{"compound": "MoO6Pb3", "space_group": "C2/m", "system": "-3% (001) biaxial strain", "method": "HSE06 hybrid DFT", "atomic volume [Å^3/atom]": 15.1}
{"compound": "ordered Mg0.25Hg0.75S", "space_group": "R3m", "method": "HSE12", "computed band gap [eV]": 1.24}
{"compound": "CuInPd4", "space_group": "F-43m", "method": "LDA (VWN)", "DOS near EF (about ±0.2 eV) [states/eV per atom]": 0.619}
{"compound": "Cu2PbSb2Sr", "space_group": "P-3m1", "method": "PET-MAD-S 1.6 (machine-learned potential)", "ΔHf [eV/atom]": -0.38}
{"compound": "TaP", "space_group": "Cmcm", "method": "AM05", "remark": "doubtful: it includes the strain energy of another functional's geometry", "ΔHf [eV/atom]": -0.70}
{"compound": "C2NiTb", "space_group": "Amm2", "method": "DFT (PBEsol)", "magnetic moment [μ_B/atom]": 1.48}
{"compound": "Y3CuAg2Mg3", "space_group": "P-62m", "method": "r2SCAN meta-GGA", "DOS near EF (about ±0.2 eV) [states/eV per atom]": 0.789}
{"compound": "L12 ScIr3", "space_group": "Pm-3m", "system": "at 2 GPa", "method": "DFT (PBEsol)", "B0 [GPa]": 284}
{"compound": "C14H18Br2At2N2", "space_group": "P-1", "system": "+0.75% uniaxial strain along [100]", "method": "PET-MAD-S 1.6 (machine-learned potential)", "atomic volume [Å^3/atom]": 14.0}
{"compound": "C14H12Cl6Si2", "space_group": "P-1", "system": "at 1 GPa", "method": "rVV10", "remark": "doubtful: the cell isn't fully relaxed", "effective mass of electrons [m_e]": 1.96}
{"compound": "Zr2N2O", "space_group": "I4/mmm", "system": "+1% biaxial strain in the (100) plane", "method": "DFT (PBEsol)", "lowest Γ-point phonon frequency excluding acoustic modes (imaginary reported as negative) [1/cm]": 161.9, "average high-frequency dielectric constant": 5.920, "n∞ (orientational average)": 2.433}
{"compound": "Sr3SnS", "space_group": "Pm-3m", "method": "AM05", "atomic volume [Å^3/atom]": 35.2}
{"compound": "beta-SnS", "space_group": "Cmcm", "system": "+1% biaxial strain in the (001) plane", "experimental value": "unstrained SnS (orthorhombic, distorted NaCl): band gap = 1.09 eV (300 K, direct)", "method": "DFT-LDA", "computed band gap [eV]": 0.23}
{"compound": "CdCl4K2", "space_group": "C2/m", "method": "r2SCAN meta-GGA", "lowest Γ-point phonon frequency excluding acoustic modes (imaginary reported as negative) [1/cm]": 64.25}
{"compound": "O9Pb2SnTi3", "space_group": "Cmmm", "method": "GW (G0W0 from r²SCAN)", "E_onset (α = 10 μm⁻¹) [eV]": 4.058, "reflectance at 589 nm [%]": 21.18, "optical constant n at 589 nm": 2.705, "extinction coefficient k at 589 nm": 0.000, "optical constant n at 193 nm": 2.714, "extinction coefficient k at 193 nm": 1.753}
{"compound": "N3Ti4", "space_group": "I4/mmm", "method": "GFN1-xTB (tight binding)", "atomic volume [Å^3/atom]": 10.5}